Calculated properties

[LDA] Rb2LiOCl in P4/mmm: calculated bandgap energy = 1.92 eV
[HSE] Ti2Mo in I4/mmm: calculated bandgap energy = 0.00 eV
[r²SCAN] trigonal Co₂MgPd₃ in P3̄m1, No. 164: calculated bandgap energy = 0.00 eV
[HSE] rhombohedral Cd₃S₃SeSn in R3m, No. 160, with the lattice vectors of Pb₃SnS₃Se: calculated bandgap energy = 1.08 eV
[rev-vdW-DF2] orthorhombic Cu₂V in Cmcm, No. 63, with the lattice vectors of VAu₂: calculated bandgap energy = 0.00 eV
[PBE0] β-gallium oxide, -1% [010] uniaxial strain: calculated bandgap energy = 4.93 eV; vs measured: unstrained Ga2O3 (β, C2/m): band gap 4.6 eV
[HSE] orthorhombic Ca₂O₄Pt in Cmmm, No. 65: calculated bandgap energy = 3.13 eV
[SCAN+rVV10] trigonal S₄Se₄Sn₃Ta in P3m1, No. 156: calculated bandgap energy = 0.00 eV
[TASK] cubic Na₂Rh in Fm3̄m, No. 225, at 4 GPa: calculated bandgap energy = 0.00 eV
[GGA-PBEsol] zinc-blende cadmium telluride in F4̄3m, No. 216, (111) in-plane biaxial strain of -1%: calculated bandgap energy = 0.64 eV; vs measured: unstrained CdTe (zinc blende, F-43m): band gap 1.5 eV
[SG4] Na2SnCl4F2 in C2/m: calculated bandgap energy = 2.63 eV
[HSE] Ca3SnSe4 in Pm-3m: calculated bandgap energy = 0.53 eV
[GGA-PBEsol] Na2MnSnS4 in I-4: calculated bandgap energy = 1.07 eV; vs measured: NaSn0.5Mn0.5S2 (alloy, trigonal, R-3m): band gap 0.7 eV
[LDA] tetragonal CrNi₈Re in P4/m, No. 83: calculated bandgap energy = 0.00 eV
[GGA-PBEsol] MgZnPb2As4 in I-4, +1.2% uniaxial strain along [100]: calculated bandgap energy = 0.00 eV
[HSE] tetragonal Cs₂HgSe₄Si in I4̄, No. 82: calculated bandgap energy = 2.40 eV
[TASK] rhombohedral Br₂HK in R3̄m, No. 166: calculated bandgap energy = 7.33 eV
[HSEsol] trigonal Ca₅MgTe₆ in P31m, No. 157: calculated bandgap energy = 2.72 eV
[r2SCAN+rVV10] tetragonal AsCaNi₄P₂ in P4/mmm, No. 123: calculated bandgap energy = 0.00 eV
[GGA-PBEsol] SrMg2InSn in I4mm, +3.6% shear strain between [110] and [001]: calculated bandgap energy = 0.00 eV
[HSE] rhombohedral BiGaO₃ in R3c, No. 161: calculated bandgap energy = 4.29 eV
[GGA-PBEsol] trigonal In₃N₂P in P31m, No. 157: calculated bandgap energy = 0.00 eV
[GGA-PBEsol] rhombohedral AlBN₂ in R3m, No. 160, uniaxial ε_[0001] = +1.5%, ε_⊥ = 0: calculated bandgap energy = 2.68 eV
[DSH] orthorhombic tungsten trioxide (WO₃) in Pbcn, No. 60, -1% [100] uniaxial strain: calculated bandgap energy = 3.50 eV; vs measured: WO3 (P21/c): band gap 2.8 eV (n-type)